Simulation summary

Formula & Space group & Theory & net spin moment [μ_B/atom] \\
\hline
Ta4CoSi & I422 & r²SCAN & 0.00 \\
SrPtAs2 & P2_1/c & r²SCAN & 0.00 \\